Simulation summary

Within PBEsol, a neutral vacant scandium site in trigonal CaScCu2Ge2 (P-3m1, no. 164) (24 atoms per supercell) is found to have a DOS near E_F (about ±0.4 eV) of 0.357 states/eV per atom.
Within PBEsol, Y3UBi4 (Pm-3m) is found to have a net spin moment of 0.35 μB per atom.
A potassium substitutional on lithium in cubic Rb2LiCdF6 (Fm-3m, no. 225) (substituted fraction x = 1/4) was studied in MACE-MPA-0 (machine-learned potential), where its ΔE_sub equals 0.70 eV.
Within PET-OMat-S (machine-learned potential), the (11-20) face of trigonal CoCu2Al3 (P3m1, no. 156) (6.8 Å thick film) is found to have a surface formation energy of 1.42 J/m².